Computed values

[r²SCAN on HSE06 geometries] monoclinic ZrO2 (P21/c), Ca on Zr's site next to interstitial H, charge 0, spin 1/2, about C1 symmetry, nucleus: Zr with 7 O at 2.05 to 2.32 Å, 2.14 Å from the atom with the most spin (remark: this charge is never the stable one; the isotropic part is numerically unsure by about 3 MHz; the isotropic part lacks core polarization; in a test radical the isotropic part was over 25% off the all-electron value): ⁹¹Zr isotropic hyperfine coupling constant = 9.17 MHz
[r²SCAN on HSE06 geometries] HfZrO4 (Pc), Si on Hf's site next to interstitial O, polar orthorhombic phase, Hf and Zr in alternate (001) planes, charge -1, spin 1/2, about C1 symmetry, nucleus: Zr with 8 O at 2.10 to 2.39 Å, 2.14 Å from the atom with the most spin (remark: this charge is never the stable one; the isotropic part is numerically unsure by about 3 MHz; the isotropic part lacks core polarization; in a test radical the isotropic part was over 25% off the all-electron value): ⁹¹Zr isotropic hyperfine coupling constant = 10.8 MHz